GGA-PBEsol run on Ti2V2Si3Pd in Pmmm, No. 47 finished: volume = 13.4 Å³/atom